Computed values

monoclinic HfZrTaSe6 (space group Cm), ultrathin sheet, 1 layer / PBE+D3(BJ) / heat of formation -1.02 eV/atom
monoclinic SnGeSiN4 (space group Pm) / DFT (PBEsol) (remark: doubtful) / heat of formation -0.26 eV/atom
orthorhombic La2Zn6SnGe2 (space group Amm2) / LAK (remark: doubtful: it includes the strain energy of another functional's geometry) / heat of formation -0.42 eV/atom
monoclinic WAsI (space group Pm) / r2SCAN+D3(BJ) / heat of formation 0.15 eV/atom
rhombohedral Mg6TeSeO12 (space group R-3) / DFT (PBEsol) / heat of formation -2.14 eV/atom
trigonal Ta2NbC3 (space group P-3m1) / PET-OMAD-S (machine-learned potential) / heat of formation -0.67 eV/atom
Pb3Se2Te (space group P21/m) / DFT (r2SCAN) (remark: doubtful: it includes the strain energy of another functional's geometry) / heat of formation -0.63 eV/atom
SnSi3 (space group I-42d) / LAK (remark: doubtful: it includes the strain energy of another functional's geometry) / heat of formation 0.67 eV/atom
monoclinic Bi5SbTe9 (space group Cm), ultrathin sheet, 1 layer / PET-OMat-S+D3(BJ) (machine-learned potential) / heat of formation -0.13 eV/atom
GaAlO3 (space group R3c) / DFT (r2SCAN) (remark: doubtful: it includes the strain energy of another functional's geometry) / heat of formation -2.73 eV/atom
monoclinic HfTeS2 (space group P21/m) / vdW-DF-cx (remark: doubtful: it includes the strain energy of another functional's geometry) / heat of formation -1.19 eV/atom
monoclinic HfSnS2Se2 (space group P2/m) / PET-MAD-S 1.6 (machine-learned potential) (remark: doubtful: it includes the strain energy of another functional's geometry) / heat of formation -1.05 eV/atom
rhombohedral AuSbTe2 (space group R3m) / DFT (PBEsol) / heat of formation -0.07 eV/atom
trigonal HfZrCN (space group P3m1) / DFT (PBEsol) / heat of formation -1.34 eV/atom
orthorhombic FeNiB (space group Ima2) / DFT (PBEsol) / heat of formation -0.30 eV/atom
tetragonal BST 50/50 (space group P4/mmm) / MACE-MPA-0 (machine-learned potential) / heat of formation -3.25 eV/atom
monoclinic VSnS4 (space group P2/m) / DFT (LDA) (remark: doubtful: it includes the strain energy of another functional's geometry) / heat of formation -0.66 eV/atom
trigonal LiNiOS (space group P3m1) / r2SCAN+rVV10 / heat of formation -1.03 eV/atom
Hf3TaSSe7 (space group Cm) / DFT (PBE) (remark: doubtful: it includes the strain energy of another functional's geometry) / heat of formation -1.19 eV/atom
orthorhombic boron nitride (space group Fmm2), ultrathin sheet, 1 layer / PET-MAD-S 1.6 (machine-learned potential) (remark: doubtful: it includes the strain energy of another functional's geometry) / heat of formation -1.40 eV/atom
monoclinic ZrHfTiGeO8 (space group Pm) / MACE-MPA-0 (machine-learned potential) / heat of formation -2.97 eV/atom
orthorhombic LaYTe6 (space group Amm2), ultrathin sheet, 1 layer / PBE+D3(BJ) / heat of formation -0.97 eV/atom
Al3InAsSb3 (space group R3m) / DFT (PBEsol) / heat of formation -0.15 eV/atom
rhombohedral GeSb2SeTe3 (space group R3m), ultrathin sheet, 1 layer / PET-OMat-S (machine-learned potential) (remark: doubtful: it includes the strain energy of another functional's geometry) / heat of formation -0.11 eV/atom
monoclinic AlGa2Nb3N8 (space group Pm) / SevenNet-l3i5 (machine-learned potential) / heat of formation -0.64 eV/atom
tetragonal Sr5Si2Se (space group P4/mmm) / WC (remark: doubtful: it includes the strain energy of another functional's geometry) / heat of formation -0.73 eV/atom
tetragonal NiCuAl2 (space group P4/mmm) / SevenNet-0 (machine-learned potential) (remark: doubtful: it relaxed to a cell whose proportions differ from the given one's by over 8%) / heat of formation -0.45 eV/atom
rhombohedral SnBiSbSe4 (space group R3m) / DFT (LDA) / heat of formation -0.35 eV/atom
rhombohedral TaSTe (space group R3m) / MACE-MPA-0 (machine-learned potential) (remark: doubtful: it includes the strain energy of another functional's geometry) / heat of formation -0.65 eV/atom
monoclinic InGaAlSb2As (space group C2) / revPBE+D3(BJ) (remark: doubtful: it includes the strain energy of another functional's geometry) / heat of formation -0.07 eV/atom
BaSc2ZrO6 (space group Pmc21) / DFT (PBEsol) / heat of formation -3.39 eV/atom
In4Al3GaO12 (space group R3) / MACE-MPA-0 (machine-learned potential) / heat of formation -2.22 eV/atom